Computed values

According to a mean-field microkinetic model on r2SCAN+rVV10//rev-vdW-DF2 (worse than guessing on published processes), Ir-on-Ir(111) thermal ALD (pulse order: Ir(Me-amd)(CO)₂, O₂, H₂) (doses: 10 Pa for 2 s then 100 Pa for 10 s then 100 Pa for 10 s, with 5 s purges, Me-amd: N,N'-dimethylacetamidinate) (remark: this model missed its lab check; the model has no sink for the precursor's carbon, so any that stays limits growth; unlimited, CVD-like growth from an endless supply of gas, with solid C favoured) has a net Ir atom uptake per ALD cycle at 400 °C of 33 atoms/nm².